First-principles data

| Crystal | Symmetry | System | Functional | Result |
|---|---|---|---|---|
| monoclinic AsBiGa2Sr | P2/m, No. 10 | start: HSE06 | G0W0 from HSE06 with spin-orbit coupling | margin of the class by G0W0 0.90 eV; inversion energy by G0W0 (negative if inverted) -0.90 eV; lasting inversion energy by G0W0 -0.90 eV |
| orthorhombic CaPb2Po2SnTe2 | Pmmm, No. 47 | start: HSE06 | G0W0 from HSE06 with spin-orbit coupling | margin of the class by G0W0 0.06 eV; inversion energy by G0W0 (negative if inverted) -0.66 eV; lasting inversion energy by G0W0 -0.06 eV |
| rhombohedral Bi2PoTe2 | R-3m, No. 166 | start: HSE06 | G0W0 from HSE06 with spin-orbit coupling | margin of the class by G0W0 0.21 eV; inversion energy by G0W0 (negative if inverted) -0.74 eV; lasting inversion energy by G0W0 -0.21 eV |
| MgPdTe | F-43m | start: HSE06 | G0W0 from HSE06 with spin-orbit coupling | margin of the class by G0W0 0.59 eV; inversion energy by G0W0 (negative if inverted) -1.43 eV; lasting inversion energy by G0W0 -0.59 eV |
| HgSnAs2 | I-42d | start: HSE06 | G0W0 from HSE06 with spin-orbit coupling | margin of the class by G0W0 0.10 eV; inversion energy by G0W0 (negative if inverted) -0.63 eV; lasting inversion energy by G0W0 -0.10 eV |
| cubic BiHg4NaSe3 | P-43m, No. 215 | start: HSE06 | G0W0 from HSE06 with spin-orbit coupling | margin of the class by G0W0 0.90 eV; inversion energy by G0W0 (negative if inverted) -1.34 eV; lasting inversion energy by G0W0 -0.90 eV |
| rhombohedral BaBiIn2Sb | R-3m, No. 166 | start: r²SCAN | G0W0's levels and their symmetry (from r2SCAN, with HSE06's spin-orbit coupling) | margin of the class by G0W0 0.82 eV; inversion energy by G0W0 (negative if inverted) -0.97 eV |
| rhombohedral Bi2SSb2Se2 | R-3m, No. 166 | start: HSE06 | G0W0 from HSE06 with spin-orbit coupling | margin of the class by G0W0 1.03 eV; inversion energy by G0W0 (negative if inverted) -1.24 eV; lasting inversion energy by G0W0 -1.03 eV |
| tetragonal CdIn2Sb4Sn | I-42m, No. 121 | start: HSE06 | G0W0 from HSE06 with spin-orbit coupling | margin of the class by G0W0 0.01 eV; inversion energy by G0W0 (negative if inverted) 0.01 eV |
| hexagonal Ge2Sb2Te5 | P-3m1 | start: HSE06 | G0W0 from HSE06 with spin-orbit coupling | margin of the class by G0W0 0.35 eV; inversion energy by G0W0 (negative if inverted) 0.35 eV |
| rhombohedral BaBi2CdIn | R-3m, No. 166 | start: HSE06 | G0W0 from HSE06 with spin-orbit coupling | margin of the class by G0W0 0.41 eV; inversion energy by G0W0 (negative if inverted) -0.61 eV; lasting inversion energy by G0W0 -0.41 eV |
| cubic AgGa4Sb3Sn | P-43m, No. 215 | start: HSE06 | G0W0 from HSE06 with spin-orbit coupling | margin of the class by G0W0 0.66 eV; inversion energy by G0W0 (negative if inverted) -1.20 eV; lasting inversion energy by G0W0 -0.66 eV |
| orthorhombic AsHfTe | Immm, No. 71 | start: HSE06 | G0W0 from HSE06 with spin-orbit coupling | margin of the class by G0W0 1.75 eV; inversion energy by G0W0 (negative if inverted) -1.75 eV; lasting inversion energy by G0W0 -1.75 eV |
| nevskite (BiSe) | P-3m1 | - | G0W0 from HSE06 with spin-orbit coupling | margin of the class by G0W0 1.12 eV |
| orthorhombic CdGeLi2Sn | Imma, No. 74 | start: HSE06 | G0W0 from HSE06 with spin-orbit coupling | margin of the class by G0W0 0.51 eV; inversion energy by G0W0 (negative if inverted) -0.51 eV; lasting inversion energy by G0W0 -0.51 eV |
| Bi2PoTeSe | P2/m | start: HSE06 | G0W0 from HSE06 with spin-orbit coupling | margin of the class by G0W0 0.25 eV; inversion energy by G0W0 (negative if inverted) -0.74 eV; lasting inversion energy by G0W0 -0.25 eV |